DFT results

Crystal  Space group  System  Theory  Remark  Result
the reactant complex of the gas-phase silylation RuCl2(CO)3 + SiH4 → Ru(SiH3)Cl(CO)3 + HCl  -  singlet  PBE0-D3(BJ)//ωB97X-D3(BJ)  not checked against measurements  298 K enthalpy referenced to the isolated reactants -59.0 kJ/mol
gas-phase reaction Ta(O)Et3 → Ta(O)HEt2 + C2H4  -  -  PBE0-D3(BJ)//ωB97M-V  not checked against measurements; the saddle lies below the separated products  ΔH‡_298K for a single step 126.1 kJ/mol
SiH4 on the SrO-terminated, hydroxylated tetragonal SrTiO3(001) surface (3.3 nm⁻² OH bridging two Sr atoms, 3.3 nm⁻² lattice OH)  -  molecularly adsorbed at 0.83 per nm²  HSE06-D3//r2SCAN+rVV10  not checked against measurements; the real surface's reconstruction is left out; the surface is metastable, as it has a lower form  adsorption energy, negative when adsorption is favourable -1.40 eV
perovskite SrHfO3:Mg,Ta (1 Mg_Hf + 2 Ta_Hf per 8 f.u.)  -  most favorable arrangement found, cell and ions relaxed, space group P-1, referred to pseudo-cubic axes a ≤ b ≤ c  GGA-PBEsol  the same calculation in r2SCAN+rVV10 missed its lab check  frequency of the soft mode polarized along a 179 cm⁻¹; soft-mode frequency (E ∥ b) 135 cm⁻¹; ω_soft (E ∥ c) 137 cm⁻¹; relative contribution of the soft mode to the lattice dielectric constant along a 0.11; soft-mode fraction of the ionic dielectric constant along b 0.24; soft-mode fraction of the ionic dielectric constant along c 0.18
amorphous HfO2 with 6.7 OH per nm²  -  Cl atom (bonded to B, and to Hf of the surface) of intact adsorbed BCl3, coverage 0.84 per nm²  r2SCAN on r2SCAN+rVV10 geometries  one small patch, and a learned potential made the glass; a bond of the surface opens  ground-state Bader charge of Cl -0.70 e; q_Bader(Cl) with the core hole (hole charge included) 0.02 e; gain in QTAIM electron population of the adsorbate due to the core hole (exaggerates the charge transfer) 0.16
interstitial H in amorphous Ga-Zn oxide (Ga:Zn = 1:1)  -  162-atom sample no. 5, Fermi level at the conduction band minimum, against ½H2  HSE06 (relaxed in HSE06)  a learned potential made the glass; the activation energy is too high, to judge by measurements  formation plus migration energy for long-range diffusion, from the lowest-energy site, charge state +1 0.91 eV
reaction iPr-amd* → CH3CH(CH3)NC(CH2)NCH(CH3)CH3* + H* on Ni/Si-terminated NiSi(111)  -  iPr-amd: N,N'-diisopropylacetamidinate  harmonic transition-state theory on r2SCAN+rVV10//rev-vdW-DF2  the same calculation in rev-vdW-DF2 missed its lab check on barriers  log10 of the forward rate coefficient in s⁻¹ at 200 °C -0.2; log10 of the forward rate coefficient in s⁻¹ at 300 °C 2.2; log10 of the forward rate coefficient in s⁻¹ at 400 °C 3.8; log₁₀(k_−1/s⁻¹), reverse step, per site with θ = 1 for each reacting adsorbate, T = 300 °C 1.7
a-InGaZnO4  -  O atom (bonded to 2 In and 1 Ga; 3.82 Å from the defect) at an O vacancy holding one H (charge +1; as H on metal; the missing O was bonded to 3 In; nearest metals In at 2.0 Å, In at 2.1 Å, In at 2.3 Å, Zn at 3.1 Å and In at 3.1 Å)  r²SCAN  such values missed their lab check; a learned potential made the glass  ¹⁷O quadrupole coupling constant (C_Q) 5.21 MHz; η_Q 0.50
bond scission in CHC* to give CH* and a carbon adatom on Ru(0001) with a pre-existing iodine adlayer of 5.9 atoms per nm²  -  slab area 1.02 × 10⁻¹⁴ cm² per cell  RPBE//rev-vdW-DF2  not checked against measurements  Δ_rE for separately adsorbed species -0.25 eV
SiI2N(CH3)2 on Si-terminated Mo3Si(110)  -  -  rev-vdW-DF2  this method missed its lab check; some starts fell apart, so it may be short-lived  formation energy referenced to gas-phase CH4, NH3, SiH4, HI and H2 -2.26 eV
gas-phase reaction AsH2(NiPr2) → AsH + HNiPr2  -  -  ωB97M(2)//PBE0-D3(BJ)  not checked against measurements; the products need a change of spin  ΔH‡_298K for a single step 170.9 kJ/mol
Mg2BaSi2  No. 139  crystal structure from r2SCAN  r2SCAN + Boltzmann transport with a constant mean free path  this method missed its lab check; the bands' parts of the mean Hall coefficient nearly cancel, so unequal scattering could change even its sign  ordinary Hall effect (OHE) coefficient in a weak a-axis magnetic field at 295 K (negative for electrons) 21.9 ×10⁻¹⁰ m³/C; initial slope dρ_H/dB of the ordinary Hall resistivity at 295 K for B ∥ c (negative if electron-like) -17.4 ×10⁻¹⁰ m³/C; orientationally averaged weak-field ordinary Hall coefficient at 295 K 8.79 ×10⁻¹⁰ m³/C
α-quartz GeO2  P3121  interstitial Ru  DD-RSH-CAM  a lower state may be missing; less sure for a partly filled d or f shell; an unsure finite-size correction; the carriers may be the host's own; a charge may not be stable; the host's gap may be too wide; this method missed its lab check  (4+/5+) defect level above the top of the valence band 0.72 eV; (4+/5+) defect level below the bottom of the conduction band 7.95 eV
clean TiN(100) surface with an adsorbed Sn_5 cluster  -  no reaction with the surface  RPBE  the same calculation in r2SCAN+rVV10 missed its lab check; a larger cell may hold a lower, longer shape; the program warned about an electronic state  energy of the heaped or upright form less the flat-lying form -0.79 eV
gaseous InMe3(PMe3)⁻  -  doublet, in loosely held pieces, anion of: trimethyl(trimethylphosphine)indium  ωB97X-D3(BJ)  the ion is at best metastable  closest In-C distance 2.230 Å; indium–phosphorus distance 5.354 Å
a-Ga2O3  -  Ga atom (bonded to 4 O; 3.40 Å from the defect) at an O vacancy holding one H (charge +1; as H on metal; the missing O was bonded to 3 Ga; nearest metals Ga at 1.9 Å, Ga at 2.2 Å, Ga at 2.3 Å, Ga at 3.3 Å and Ga at 3.7 Å)  r²SCAN  such values missed their lab check; a learned potential made the glass  ⁷¹Ga quadrupole coupling constant (C_Q) 11.5 MHz; η_Q 0.34
amorphous SiO2 surface with 4.1 OH nm⁻²  -  etch step (*O)2SiF2 + HF(g) → (*O)SiF3 + *OH (HF breaking the Si-O back bond; once the site has reacted with 1 HF), one Si at the site coordinated before the step to F at 1.57 and 1.58 Å and O at 1.59 and 1.61 Å, 1.45 nm² simulation cell  r2SCAN+rVV10  one patch of a glass that a learned potential made; one site of one small amorphous model; the surface is metastable, as it has a lower form  new Si–F bond length in the product 1.57 Å; new O–H bond length in the product 0.97 Å
a-Ta2O5 with a surface OH coverage of 4.7 per nm²  -  reaction O-H* + Hf(NO3)4 → O-Hf(NO3)3* + HNO3, 1.27 nm² of surface per supercell  r2SCAN+rVV10  not checked against measurements; one patch of a glass that a learned potential made; the slab has a lower form  ΔE, separated reactants → adsorbed products -1.20 eV; reaction energy from the separated reactants to the separated products -0.81 eV; ΔE_des (gaseous product) 0.39 eV
Si3N4 (amorphous)  -  reaction Si-N + HCl → Si-Cl + H-N of one molecule with one Si-N bond, prior to adsorption, one representative bond of length 1.8 Å between the Si to be attacked (bound to 4 N) and the leaving N (bound to 3 Si, at 100° and 135° to the bond)  r2SCAN+rVV10  a learned potential made the glass  q_Bader(attacked Si) 3.03 e; net atomic charge of the leaving N from Bader analysis -2.29 e
sandwich of non-crystalline HfO2 between TiN(001) slabs (oxygen content raised by 5.2 atoms per nm²)  -  O atom (bonded to 1 Mg at 1.91 Å and 2 Hf at 2.00 to 2.04 Å; bonded to the added Mg; 4.2 Å into the amorphous HfO2 from the electrode's outer plane) at Mg on Hf's site (3.1 Å into the amorphous HfO2 from the electrode's outer plane) in a stack  PBEsol ΔSCF on r2SCAN geometries  atoms' shifts narrowly missed their lab check; one small model of the interface; the stack has a lower, rebuilt form  change in the same atom's O 1s binding energy on introducing the defect -0.44 eV; initial-state part of the defect-induced O 1s BE shift (same atom, with vs. without the defect) -0.62 eV; final-state term of ΔE_B(O 1s) relative to the same atom in the defect-free model 0.18 eV
otherwise H-covered Si(110)  -  reaction Ge2H6(g) → Ge2H5* + H* (dissociative adsorption) at two bonded surface atoms (bare Si and bare Si), 1.25 nm² cell  HSE06-D3(BJ)//r2SCAN+rVV10  r2SCAN+rVV10 missed its lab check on barriers  activation energy from the adsorbed state 0.42 eV; E_TS relative to separated reactants -0.27 eV; energetic span δE, max(E_j − E_i) with state j after state i 0.42 eV
gas-phase dissociation HfCpF → HfF + Cp  -  -  B2GP-PLYP-D3(BJ)//ωB97X-D3(BJ)  not checked against measurements  BDE(0 K) 4.40 eV
3C-SiC (F-43m) with Al on 3.7% of the C sites (1.8×10²¹ cm⁻³)  -  periodic array of neutral dopants, at the undoped r2SCAN lattice, no spin-orbit coupling  LAK on r2SCAN geometries  not checked against measurements  band velocity relative to the undoped band's (corrected for the array's band folding, valence band, at the level that one hole per dopant would reach) 0.70; spectral weight retained by the unfolded valence band at the level one hole per dopant would reach 65 %; share of the band on Al (valence band, at the level that one hole per dopant would reach) 1.3 %; share of the band on the replaced atom before doping (valence band, at the level that one hole per dopant would reach) 2.7 %
antipolar orthorhombic Pbca ZrO2 with a magnesium cation fraction of 3.12% and a compensating oxygen-vacancy concentration of 1.56% of O sites  -  ε_xx = ε_yy = 0% referred to the polar phase's (001) plane, this phase's own lowest-energy orientation, one SQS realization, Zr31MgO63  GGA-PBEsol  not checked against measurements  short lattice constant of the pseudocubic cell 5.029 Å; middle pseudocubic lattice parameter 5.049 Å; longest pseudocubic lattice parameter 5.248 Å
amorphous ternary oxide containing gallium and zinc in a mole ratio of 5 to 1  -  Ga atom (neighbours O at 1.82, 1.85, 1.92, 1.98 and 2.20 Å; nearest metal Ga at 2.73 Å; 3.27 Å from the defect) at an O vacancy holding one H (charge 0; as H on metal; the missing O was bonded to 2 Ga and 2 Zn; nearest metals Zn at 1.8 Å, Ga at 1.9 Å, Zn at 2.2 Å, Ga at 2.3 Å and Ga at 3.2 Å)  HSE06 on r2SCAN geometries  a learned potential made the glass; this form is never the stable one in HSE06  integrated s spin density within the atom's PAW sphere -0.002 electrons; n_p↑ − n_p↓ within the atomic PAW sphere -0.003 electrons; local d spin magnetization in the PAW sphere 0.000 electrons
Ti(OMe)4 adsorbed on bare cubic TaN(100), distorted  -  molecularly adsorbed at 0.65 per nm²  vdW-DF2  the thin slab distorts; the surface is metastable, as it has a lower form  minimum Ti-N distance between adsorbate Ti and surface N 2.00 Å
GaN  -  Pt atom occupying a Ga lattice site (PtGa), neutral defect with 3 unpaired electrons, concentration 1 × 10²⁰ cm⁻³, T = 300 K, RTA  r2SCAN + T-matrix and Boltzmann transport  this method missed its lab check; leaves out scattering by the defect's spin or reorientation  vibrational frequency below which modes carry 50% of the phonon heat flux 3.7 THz; mean free path below which phonons carry 50% of the heat 140 nm
antipolar orthorhombic (Pbca) Hf0.5Zr0.5O2 with Ge on 6.25% of the cation sites  -  stress-free, one quasi-random Hf15Zr15Ge2O64 cell  HSE06 on r2SCAN+rVV10 geometries  not checked against measurements  HOMO energy relative to the polar Pca2_1 phase, anion-aligned 0.11 eV; E_CBM − E_CBM(polar Pca21 phase), aligned at the anions -0.30 eV
wurtzite AlN  P63mc  Sb migration by the interstitial mechanism, path: the lowest for long-range travel within one plane, charge -1  r²SCAN  depends on the cell's size; a rival form or path lies close; not checked against measurements  migration volume (positive if pressure raises the barrier) 2.5 Å³; ∂E_m/∂ε_biax in the (001) plane, tensile strain positive 247 meV/%; (∂E_m/∂ε)_min over orientations, uniaxial stress along [100], tension positive 83 meV/%; maximum strain derivative of the migration barrier over orientations, uniaxial stress along [100] (tensile strain positive) 99 meV/%
anosovite-type Ta3N5  -  Ga atom occupying a Ta lattice site (GaTa), site 8f (6 × N, mean bond length 2.09 Å)  HSE  -  zero-phonon line (ZPL) for electron capture at q = +2 1.30 eV; Franck–Condon relaxation energy on electron trapping by the +2 charge state 0.80 eV; mean energy of the phonons coupled to electron capture by a center of charge +2 104 meV; classical electron capture barrier ΔE_b (initial charge +2) 0.08 eV
gaseous TaMeCl4  -  name: tetrachloro(methyl)tantalum  ωB97M-V//ωB97X-D3(BJ)  -  Ta 5d character of the added electron's orbital in the geometry-optimised anion 72 %; Cl 3p character of the added electron's orbital in the geometry-optimised anion 19 %; proportion of the added electron's orbital lying outside the occupied shells of the free atoms at the optimized anion geometry 7 %; root-mean-square (RMS) radius of the orbital occupied by the extra electron in the geometry-optimized anion 1.7 Å
the reactant complex of the gas-phase insertion CuCl + SiF2 → Cu(SiClF2)  -  singlet  PW6B95-D3(BJ)//ωB97X-D3(BJ)  not checked against measurements  298 K enthalpy referenced to the isolated reactants -138.3 kJ/mol